Simulation summary

## Rb2KCrCl6 (space group Fm-3m)
HSE06 hybrid DFT results
optical birefringence at a wavelength of 193 nm based on the HSE06 electronic structure: 0.015
193 nm refractive index calculated with the HSE06 hybrid functional: 2.13

## Ti3Sn2O10 (space group Cmm2)
HSE06 hybrid DFT results
optical birefringence at a wavelength of 193 nm based on the HSE06 electronic structure: 0.099
193 nm refractive index calculated with the HSE06 hybrid functional: 2.01

## CoSeCl (space group C2/m)
HSE06 hybrid DFT results
optical birefringence at a wavelength of 193 nm based on the HSE06 electronic structure: 0.803
193 nm refractive index calculated with the HSE06 hybrid functional: 1.65

## Hg3BeSe4 (space group I-42m)
HSE06 hybrid DFT results
optical birefringence at a wavelength of 193 nm based on the HSE06 electronic structure: 0.056
193 nm refractive index calculated with the HSE06 hybrid functional: 2.20

## Sr2AmZrO6 (space group P4/mmm)
HSE06 hybrid DFT results
optical birefringence at a wavelength of 193 nm based on the HSE06 electronic structure: 0.090
193 nm refractive index calculated with the HSE06 hybrid functional: 2.42

## rock-salt SrO (space group Fm-3m)
HSE06 hybrid DFT results
optical birefringence at a wavelength of 193 nm based on the HSE06 electronic structure: 0.000
193 nm refractive index calculated with the HSE06 hybrid functional: 2.16

## Cr2Ta2O11 (space group R-3m)
HSE06 hybrid DFT results
optical birefringence at a wavelength of 193 nm based on the HSE06 electronic structure: 0.265
193 nm refractive index calculated with the HSE06 hybrid functional: 1.95

## barium monoferrite (BaFe2S4)
HSE06 hybrid DFT results
optical birefringence at a wavelength of 193 nm based on the HSE06 electronic structure: 0.485
193 nm refractive index calculated with the HSE06 hybrid functional: 1.94

## LiMnVF6 (space group P42nm)
HSE06 hybrid DFT results
optical birefringence at a wavelength of 193 nm based on the HSE06 electronic structure: 0.009
193 nm refractive index calculated with the HSE06 hybrid functional: 1.63

## Sr2VO4 (space group Fd-3m)
HSE06 hybrid DFT results
optical birefringence at a wavelength of 193 nm based on the HSE06 electronic structure: 0.301
193 nm refractive index calculated with the HSE06 hybrid functional: 2.29

## double perovskite Ba2MnMoO6
HSE06 hybrid DFT results
optical birefringence at a wavelength of 193 nm based on the HSE06 electronic structure: 0.022
193 nm refractive index calculated with the HSE06 hybrid functional: 1.87

## Ca2VO4 (space group Fd-3m)
HSE06 hybrid DFT results
optical birefringence at a wavelength of 193 nm based on the HSE06 electronic structure: 0.345
193 nm refractive index calculated with the HSE06 hybrid functional: 2.26